We ran RPBE on rescaled PBEsol geometries on the (10-10) surface plane of hexagonal Co in P6₃/mmc (unreconstructed, terrace ending in a close pair of planes) (remark: not checked against measurements) and found that its work function is 4.5 eV. As measured, Co (hcp, P63/mmc) has a work function of 5 eV.